Relaxed structures from a DFT study of Ta at the Σ7 (321)[-111] symmetric tilt grain boundary in fcc Cu

They can include metastable forms and reference structures, such as a clean host or a free molecule. Learned potentials proposed many of the starting structures, and made any amorphous part.

A slab (Cu199Ta), relaxed in r2SCAN with the first 32 atoms held:
200
Lattice="8.2576 -3.8621 0 8.2576 7.7243 0 0 0 36.37" pbc="T T F"
Cu 4.974 -0.899 16.291
Cu 11.168 -0.899 16.291
Cu 9.103 2.963 16.291
Cu 15.297 2.963 16.291
Cu 6.921 -2.365 17.173
Cu 4.856 1.497 17.173
Cu 11.05 1.497 17.173
Cu 8.985 5.359 17.173
Cu 0.884 0.216 17.443
Cu 7.078 0.216 17.443
Cu 5.014 4.078 17.443
Cu 11.207 4.078 17.443
Cu 2.869 -1.207 17.562
Cu 9.063 -1.207 17.562
Cu 6.998 2.655 17.562
Cu 13.192 2.655 17.562
Cu 5.237 -0.889 18.631
Cu 11.431 -0.889 18.631
Cu 9.366 2.973 18.631
Cu 15.559 2.973 18.631
Cu 3.312 0.571 19.028
Cu 9.506 0.571 19.028
Cu 7.441 4.433 19.028
Cu 13.635 4.433 19.028
Cu 9.502 -2.153 19.629
Cu 7.438 1.709 19.629
Cu 13.631 1.709 19.629
Cu 11.566 5.571 19.629
Cu 7.442 -0.772 19.793
Cu 5.377 3.09 19.793
Cu 11.571 3.09 19.793
Cu 9.506 6.952 19.793
Cu 9.112 -2.841 6.508
Cu 7.047 1.02 6.506
Cu 13.24 1.021 6.507
Cu 11.176 4.883 6.508
Cu 2.886 -0.374 6.901
Cu 9.079 -0.374 6.9
Cu 7.014 3.488 6.9
Cu 13.208 3.488 6.9
Cu 4.951 -1.745 7.31
Cu 2.886 2.117 7.31
Cu 9.079 2.116 7.31
Cu 7.014 5.979 7.31
Cu 7.003 -3.139 7.754
Cu 4.939 0.723 7.754
Cu 11.132 0.723 7.754
Cu 9.068 4.585 7.754
Cu 6.99 -0.69 8.221
Cu 4.926 3.172 8.222
Cu 11.119 3.172 8.222
Cu 9.055 7.034 8.221
Cu 9.061 -2.032 8.762
Cu 6.996 1.83 8.762
Cu 13.189 1.83 8.762
Cu 11.125 5.693 8.763
Cu 2.886 0.46 9.226
Cu 9.079 0.459 9.226
Cu 7.015 4.322 9.225
Cu 13.208 4.321 9.225
Cu 4.955 -0.919 9.695
Cu 11.149 -0.919 9.695
Cu 9.085 2.943 9.695
Cu 15.278 2.943 9.695
Cu 7.017 -2.303 10.171
Cu 4.952 1.559 10.171
Cu 11.146 1.559 10.172
Cu 9.081 5.421 10.172
Cu 0.828 0.165 10.643
Cu 7.021 0.166 10.642
Cu 4.957 4.028 10.642
Cu 11.15 4.028 10.642
Cu 2.896 -1.209 11.13
Cu 9.089 -1.209 11.13
Cu 7.024 2.653 11.129
Cu 13.218 2.653 11.13
Cu 2.896 1.278 11.597
Cu 9.089 1.278 11.597
Cu 7.025 5.14 11.597
Cu 13.218 5.14 11.597
Cu 4.959 -0.094 12.08
Cu 11.152 -0.094 12.08
Cu 9.088 3.768 12.08
Cu 15.281 3.769 12.08
Cu 7.031 -1.478 12.573
Cu 4.967 2.384 12.572
Cu 11.16 2.384 12.573
Cu 9.096 6.246 12.574
Cu 9.09 -2.877 13.034
Cu 7.026 0.985 13.033
Cu 13.219 0.986 13.033
Cu 11.154 4.848 13.033
Cu 2.896 -0.372 13.523
Cu 9.089 -0.372 13.523
Cu 7.025 3.49 13.523
Cu 13.218 3.49 13.523
Cu 4.97 -1.743 13.962
Cu 2.906 2.118 13.963
Cu 9.1 2.119 13.963
Cu 7.034 5.982 13.962
Cu 7.026 -3.118 14.481
Cu 4.962 0.745 14.481
Cu 11.155 0.744 14.481
Cu 9.091 4.607 14.482
Cu 7.052 -0.684 15.021
Cu 4.987 3.179 15.019
Cu 11.181 3.179 15.02
Cu 9.117 7.041 15.022
Cu 9.082 -2.076 15.37
Cu 7.017 1.786 15.37
Cu 13.21 1.786 15.37
Cu 11.147 5.648 15.37
Cu 2.908 0.519 15.899
Cu 9.101 0.519 15.898
Cu 7.035 4.38 15.895
Cu 13.23 4.381 15.898
Cu 7.446 -3.176 20.481
Cu 5.38 0.691 20.476
Cu 11.574 0.687 20.481
Cu 9.508 4.55 20.473
Cu 5.399 -1.77 20.978
Cu 3.332 2.092 20.982
Cu 9.526 2.089 20.98
Cu 7.46 5.948 20.983
Cu 3.293 -0.412 21.379
Cu 9.49 -0.41 21.388
Cu 7.426 3.452 21.39
Cu 13.621 3.451 21.389
Cu 1.248 0.93 21.919
Cu 7.441 0.927 21.917
Cu 5.376 4.789 21.924
Cu 11.57 4.788 21.914
Cu 11.581 2.343 22.345
Cu 9.514 6.204 22.344
Cu 7.451 -1.521 22.35
Cu 5.386 2.346 22.352
Cu 5.36 -0.136 22.859
Cu 11.56 -0.139 22.876
Cu 9.495 3.722 22.862
Cu 15.691 3.721 22.87
Cu 3.315 1.234 23.331
Cu 9.503 1.235 23.334
Cu 7.438 5.094 23.346
Cu 13.634 5.099 23.329
Cu 3.305 -1.243 23.785
Cu 9.498 -1.248 23.796
Cu 7.43 2.615 23.796
Cu 13.631 2.615 23.796
Cu 1.251 0.128 24.285
Cu 7.421 0.122 24.28
Cu 5.371 3.989 24.309
Cu 11.568 3.994 24.282
Cu 7.439 -2.349 24.764
Cu 5.366 1.514 24.763
Cu 11.564 1.524 24.776
Cu 9.502 5.378 24.757
Cu 5.368 -0.974 25.238
Cu 9.495 2.892 25.233
Cu 3.307 2.893 25.265
Cu 7.45 6.751 25.251
Cu 3.3 0.41 25.72
Cu 9.472 0.388 25.72
Cu 7.439 4.257 25.745
Cu 13.631 4.263 25.714
Cu 9.489 -2.082 26.199
Cu 7.403 1.776 26.187
Cu 13.645 1.796 26.206
Cu 11.558 5.679 26.173
Cu 7.411 -0.701 26.683
Cu 5.381 3.166 26.714
Cu 11.549 3.232 26.688
Cu 9.495 7.036 26.682
Cu 7.428 -3.183 27.148
Cu 5.348 0.677 27.149
Cu 9.49 4.581 27.139
Ta 11.53 0.732 27.345
Cu 5.336 -1.822 27.606
Cu 9.38 2.125 27.575
Cu 7.418 5.911 27.645
Cu 3.258 2.007 27.661
Cu 3.267 -0.489 28.137
Cu 13.596 3.398 28.129
Cu 9.406 -0.53 28.175
Cu 7.371 3.421 28.19
Cu 1.201 0.924 28.643
Cu 7.407 0.939 28.626
Cu 11.538 4.827 28.617
Cu 5.412 4.844 28.781
Cu 7.373 -1.565 29.074
Cu 5.355 2.311 29.086
Cu 9.51 6.217 29.085
Cu 11.661 2.439 29.285
Cu 5.356 -0.179 29.473
Cu 9.508 3.729 29.461
Cu 15.661 3.692 29.492
Cu 11.613 -0.201 29.683
Cu 9.621 1.248 29.768
Cu 3.327 1.159 29.897
Cu 7.547 5.111 29.946
Cu 13.609 5.064 29.888

A slab (Cu199Ta), relaxed in r2SCAN with the first 32 atoms held:
200
Lattice="8.2576 -3.8621 0 8.2576 7.7243 0 0 0 36.37" pbc="T T F"
Cu 4.974 -0.899 16.291
Cu 11.168 -0.899 16.291
Cu 9.103 2.963 16.291
Cu 15.297 2.963 16.291
Cu 6.921 -2.365 17.173
Cu 4.856 1.497 17.173
Cu 11.05 1.497 17.173
Cu 8.985 5.359 17.173
Cu 0.884 0.216 17.443
Cu 7.078 0.216 17.443
Cu 5.014 4.078 17.443
Cu 11.207 4.078 17.443
Cu 2.869 -1.207 17.562
Cu 9.063 -1.207 17.562
Cu 6.998 2.655 17.562
Cu 13.192 2.655 17.562
Cu 5.237 -0.889 18.631
Cu 11.431 -0.889 18.631
Cu 9.366 2.973 18.631
Cu 15.559 2.973 18.631
Cu 3.312 0.571 19.028
Cu 9.506 0.571 19.028
Cu 7.441 4.433 19.028
Cu 13.635 4.433 19.028
Cu 9.502 -2.153 19.629
Cu 7.438 1.709 19.629
Cu 13.631 1.709 19.629
Cu 11.566 5.571 19.629
Cu 7.442 -0.772 19.793
Cu 5.377 3.09 19.793
Cu 11.571 3.09 19.793
Cu 9.506 6.952 19.793
Cu 9.113 -2.842 6.508
Cu 7.048 1.021 6.508
Cu 13.24 1.021 6.508
Cu 11.177 4.882 6.509
Cu 2.886 -0.374 6.901
Cu 9.079 -0.374 6.9
Cu 7.015 3.488 6.9
Cu 13.208 3.487 6.901
Cu 4.951 -1.746 7.31
Cu 2.886 2.117 7.31
Cu 9.08 2.117 7.31
Cu 7.015 5.979 7.31
Cu 7.004 -3.139 7.753
Cu 4.939 0.723 7.755
Cu 11.132 0.723 7.755
Cu 9.068 4.585 7.754
Cu 6.991 -0.69 8.222
Cu 4.926 3.172 8.223
Cu 11.119 3.171 8.222
Cu 9.055 7.034 8.221
Cu 9.061 -2.032 8.762
Cu 6.996 1.831 8.762
Cu 13.19 1.83 8.762
Cu 11.125 5.692 8.763
Cu 2.886 0.46 9.226
Cu 9.079 0.459 9.225
Cu 7.015 4.322 9.225
Cu 13.208 4.321 9.226
Cu 4.956 -0.92 9.695
Cu 11.149 -0.92 9.695
Cu 9.085 2.943 9.695
Cu 15.278 2.943 9.695
Cu 7.017 -2.303 10.172
Cu 4.952 1.559 10.172
Cu 11.146 1.559 10.172
Cu 9.081 5.421 10.172
Cu 0.828 0.166 10.642
Cu 7.021 0.166 10.642
Cu 4.956 4.028 10.643
Cu 11.15 4.027 10.643
Cu 2.896 -1.209 11.13
Cu 9.089 -1.209 11.13
Cu 7.024 2.653 11.129
Cu 13.218 2.653 11.13
Cu 2.896 1.278 11.598
Cu 9.089 1.278 11.597
Cu 7.024 5.14 11.597
Cu 13.218 5.14 11.598
Cu 4.959 -0.095 12.08
Cu 11.152 -0.095 12.081
Cu 9.088 3.768 12.08
Cu 15.281 3.768 12.081
Cu 7.031 -1.478 12.573
Cu 4.967 2.384 12.573
Cu 11.16 2.384 12.573
Cu 9.095 6.246 12.573
Cu 9.09 -2.877 13.033
Cu 7.026 0.985 13.033
Cu 13.219 0.985 13.034
Cu 11.154 4.847 13.034
Cu 2.895 -0.373 13.523
Cu 9.089 -0.373 13.523
Cu 7.025 3.489 13.522
Cu 13.218 3.489 13.523
Cu 4.97 -1.743 13.963
Cu 2.906 2.119 13.963
Cu 9.098 2.119 13.963
Cu 7.034 5.98 13.963
Cu 7.026 -3.118 14.481
Cu 4.962 0.744 14.48
Cu 11.154 0.744 14.482
Cu 9.09 4.606 14.48
Cu 7.052 -0.683 15.02
Cu 4.988 3.179 15.02
Cu 11.18 3.178 15.02
Cu 9.116 7.041 15.02
Cu 9.08 -2.076 15.371
Cu 7.016 1.786 15.37
Cu 13.209 1.786 15.37
Cu 11.145 5.648 15.371
Cu 2.908 0.518 15.897
Cu 9.1 0.519 15.898
Cu 7.036 4.38 15.897
Cu 13.229 4.38 15.897
Cu 7.444 -3.174 20.475
Cu 5.381 0.689 20.48
Cu 11.573 0.686 20.475
Cu 9.508 4.547 20.473
Cu 5.398 -1.771 20.98
Cu 3.332 2.09 20.98
Cu 9.524 2.091 20.974
Cu 7.459 5.952 20.975
Cu 3.301 -0.409 21.388
Cu 9.491 -0.41 21.39
Cu 7.425 3.45 21.391
Cu 13.62 3.451 21.389
Cu 1.249 0.927 21.917
Cu 7.442 0.928 21.921
Cu 5.377 4.786 21.917
Cu 11.571 4.789 21.916
Cu 7.453 -1.519 22.345
Cu 11.578 2.34 22.341
Cu 9.513 6.196 22.333
Cu 5.386 2.341 22.355
Cu 5.372 -0.137 22.873
Cu 11.562 -0.139 22.868
Cu 9.494 3.72 22.863
Cu 15.691 3.725 22.862
Cu 3.315 1.237 23.339
Cu 9.506 1.236 23.333
Cu 7.439 5.098 23.332
Cu 13.632 5.098 23.335
Cu 3.299 -1.251 23.786
Cu 9.499 -1.248 23.794
Cu 7.434 2.611 23.803
Cu 13.627 2.616 23.787
Cu 1.248 0.114 24.273
Cu 7.44 0.128 24.297
Cu 5.375 3.989 24.294
Cu 11.561 3.985 24.285
Cu 7.432 -2.348 24.755
Cu 5.375 1.515 24.777
Cu 11.567 1.52 24.755
Cu 9.495 5.372 24.754
Cu 5.358 -0.976 25.244
Cu 3.307 2.894 25.247
Cu 9.494 2.888 25.246
Cu 7.436 6.758 25.237
Cu 3.308 0.387 25.72
Cu 9.498 0.406 25.747
Cu 7.431 4.262 25.729
Cu 13.614 4.269 25.721
Cu 9.5 -2.09 26.181
Cu 7.43 1.782 26.221
Cu 13.631 1.807 26.175
Cu 11.542 5.651 26.187
Cu 7.425 -0.703 26.687
Cu 5.378 3.18 26.682
Cu 11.546 3.176 26.677
Cu 9.485 7.029 26.669
Cu 7.398 -3.165 27.14
Cu 11.585 0.713 27.147
Cu 9.474 4.57 27.134
Cu 5.387 0.679 27.156
Cu 5.301 -1.792 27.623
Cu 3.34 2.037 27.583
Cu 9.457 2.093 27.647
Cu 7.395 5.933 27.613
Cu 13.566 3.426 28.136
Cu 3.236 -0.44 28.167
Cu 7.381 3.404 28.162
Ta 9.518 -0.469 28.29
Cu 1.133 0.865 28.624
Cu 5.355 4.843 28.596
Cu 11.502 4.836 28.603
Cu 7.381 0.964 28.714
Cu 7.328 -1.544 29.111
Cu 5.324 2.373 29.079
Cu 11.538 2.384 29.079
Cu 9.446 6.177 29.077
Cu 5.286 -0.12 29.491
Cu 15.602 3.703 29.495
Cu 9.459 3.751 29.476
Cu 11.628 -0.025 29.642
Cu 3.185 1.386 29.843
Cu 7.41 5.107 29.885
Cu 13.551 5.103 29.901
Cu 9.526 1.336 30.044

A slab (Cu199Ta), relaxed in r2SCAN with the first 32 atoms held:
200
Lattice="8.2576 -3.8621 0 8.2576 7.7243 0 0 0 36.37" pbc="T T F"
Cu 4.974 -0.899 16.291
Cu 11.168 -0.899 16.291
Cu 9.103 2.963 16.291
Cu 15.297 2.963 16.291
Cu 6.921 -2.365 17.173
Cu 4.856 1.497 17.173
Cu 11.05 1.497 17.173
Cu 8.985 5.359 17.173
Cu 0.884 0.216 17.443
Cu 7.078 0.216 17.443
Cu 5.014 4.078 17.443
Cu 11.207 4.078 17.443
Cu 2.869 -1.207 17.562
Cu 9.063 -1.207 17.562
Cu 6.998 2.655 17.562
Cu 13.192 2.655 17.562
Cu 5.237 -0.889 18.631
Cu 11.431 -0.889 18.631
Cu 9.366 2.973 18.631
Cu 15.559 2.973 18.631
Cu 3.312 0.571 19.028
Cu 9.506 0.571 19.028
Cu 7.441 4.433 19.028
Cu 13.635 4.433 19.028
Cu 9.502 -2.153 19.629
Cu 7.438 1.709 19.629
Cu 13.631 1.709 19.629
Cu 11.566 5.571 19.629
Cu 7.442 -0.772 19.793
Cu 5.377 3.09 19.793
Cu 11.571 3.09 19.793
Cu 9.506 6.952 19.793
Cu 9.111 -2.841 6.506
Cu 7.046 1.022 6.507
Cu 13.24 1.022 6.508
Cu 11.175 4.884 6.507
Cu 2.885 -0.373 6.899
Cu 9.078 -0.374 6.899
Cu 7.014 3.489 6.9
Cu 13.207 3.489 6.899
Cu 4.95 -1.744 7.309
Cu 2.885 2.117 7.309
Cu 9.079 2.117 7.309
Cu 7.014 5.98 7.309
Cu 7.003 -3.138 7.753
Cu 4.938 0.724 7.754
Cu 11.131 0.724 7.754
Cu 9.067 4.586 7.753
Cu 6.989 -0.689 8.221
Cu 4.925 3.172 8.221
Cu 11.118 3.173 8.22
Cu 9.054 7.035 8.22
Cu 9.06 -2.031 8.762
Cu 6.995 1.831 8.762
Cu 13.189 1.831 8.762
Cu 11.124 5.694 8.762
Cu 2.885 0.46 9.225
Cu 9.078 0.46 9.225
Cu 7.014 4.323 9.225
Cu 13.207 4.323 9.224
Cu 4.955 -0.919 9.695
Cu 11.148 -0.919 9.695
Cu 9.084 2.944 9.694
Cu 15.277 2.943 9.694
Cu 7.016 -2.302 10.171
Cu 4.952 1.56 10.172
Cu 11.144 1.56 10.171
Cu 9.08 5.422 10.171
Cu 0.827 0.166 10.642
Cu 7.02 0.166 10.642
Cu 4.956 4.028 10.642
Cu 11.149 4.028 10.641
Cu 2.895 -1.208 11.13
Cu 9.088 -1.208 11.13
Cu 7.024 2.654 11.13
Cu 13.217 2.654 11.128
Cu 2.895 1.278 11.598
Cu 9.088 1.278 11.597
Cu 7.024 5.14 11.597
Cu 13.218 5.141 11.597
Cu 4.959 -0.094 12.081
Cu 11.151 -0.094 12.08
Cu 9.088 3.769 12.08
Cu 15.281 3.768 12.079
Cu 7.031 -1.478 12.572
Cu 4.966 2.385 12.573
Cu 11.16 2.384 12.573
Cu 9.095 6.247 12.573
Cu 9.09 -2.876 13.033
Cu 7.025 0.986 13.033
Cu 13.218 0.986 13.032
Cu 11.154 4.848 13.032
Cu 2.895 -0.372 13.524
Cu 9.088 -0.372 13.524
Cu 7.025 3.49 13.524
Cu 13.217 3.49 13.522
Cu 4.97 -1.743 13.963
Cu 2.905 2.12 13.963
Cu 9.099 2.119 13.963
Cu 7.034 5.981 13.962
Cu 7.026 -3.118 14.479
Cu 4.961 0.745 14.481
Cu 11.154 0.745 14.481
Cu 9.09 4.607 14.481
Cu 7.051 -0.684 15.019
Cu 4.987 3.18 15.019
Cu 11.181 3.179 15.02
Cu 9.116 7.041 15.02
Cu 9.08 -2.077 15.37
Cu 7.016 1.785 15.371
Cu 13.21 1.786 15.37
Cu 11.146 5.648 15.37
Cu 2.906 0.519 15.898
Cu 9.1 0.519 15.899
Cu 7.036 4.381 15.898
Cu 13.23 4.38 15.897
Cu 7.444 -3.174 20.477
Cu 5.38 0.687 20.477
Cu 11.573 0.687 20.478
Cu 9.509 4.549 20.475
Cu 5.398 -1.773 20.98
Cu 3.332 2.089 20.981
Cu 9.528 2.09 20.981
Cu 7.463 5.952 20.98
Cu 3.3 -0.411 21.392
Cu 9.492 -0.411 21.388
Cu 7.428 3.449 21.389
Cu 13.622 3.451 21.388
Cu 1.249 0.927 21.916
Cu 7.442 0.927 21.912
Cu 5.377 4.788 21.918
Cu 11.574 4.788 21.915
Cu 7.452 -1.519 22.347
Cu 5.386 2.34 22.348
Cu 9.519 6.203 22.346
Cu 11.584 2.341 22.35
Cu 5.37 -0.139 22.868
Cu 11.564 -0.141 22.869
Cu 9.502 3.724 22.864
Cu 15.693 3.723 22.866
Cu 3.313 1.235 23.34
Cu 9.508 1.235 23.333
Cu 7.441 5.093 23.327
Cu 13.637 5.096 23.337
Cu 3.308 -1.249 23.796
Cu 9.501 -1.25 23.793
Cu 7.436 2.611 23.792
Cu 13.632 2.615 23.795
Cu 1.248 0.125 24.289
Cu 7.441 0.128 24.284
Cu 5.376 3.985 24.292
Cu 11.57 3.988 24.291
Cu 7.44 -2.348 24.756
Cu 5.375 1.511 24.766
Cu 11.571 1.514 24.762
Cu 9.497 5.376 24.755
Cu 5.369 -0.974 25.243
Cu 9.504 2.891 25.241
Cu 7.44 6.749 25.238
Cu 3.309 2.886 25.251
Cu 3.306 0.393 25.732
Cu 9.502 0.401 25.714
Cu 7.437 4.263 25.719
Cu 13.627 4.262 25.727
Cu 9.496 -2.081 26.194
Cu 7.432 1.793 26.194
Cu 13.639 1.795 26.192
Cu 11.553 5.648 26.188
Cu 7.426 -0.683 26.688
Cu 5.374 3.167 26.684
Cu 11.57 3.172 26.682
Cu 9.494 7.02 26.676
Cu 11.588 0.704 27.129
Cu 9.491 4.553 27.14
Cu 7.431 -3.167 27.151
Cu 5.363 0.687 27.156
Cu 5.351 -1.817 27.627
Cu 3.296 2.048 27.613
Cu 9.479 2.066 27.602
Cu 7.407 5.932 27.62
Cu 3.281 -0.477 28.149
Cu 9.527 -0.438 28.099
Cu 7.399 3.445 28.128
Cu 13.593 3.404 28.168
Cu 1.252 0.911 28.627
Cu 7.402 1.027 28.63
Cu 5.347 4.822 28.624
Cu 11.531 4.812 28.606
Cu 11.539 2.338 29.069
Cu 5.358 2.358 29.088
Cu 9.48 6.189 29.079
Ta 7.464 -1.487 29.175
Cu 5.307 -0.112 29.515
Cu 11.56 -0.14 29.468
Cu 9.484 3.699 29.471
Cu 15.675 3.671 29.534
Cu 9.488 1.192 29.861
Cu 3.287 1.273 29.886
Cu 7.452 5.072 29.896
Cu 13.607 5.075 29.957
